With r²SCAN, we obtain for ScMnGe (space group P$\bar{6}$2m) a net magnetic moment of 0.0 μB per atom.

With r²SCAN, we obtain for Ca$_2$PdCu$_2$ (space group Immm) a shear modulus of 24 GPa and a Young's modulus of 65 GPa.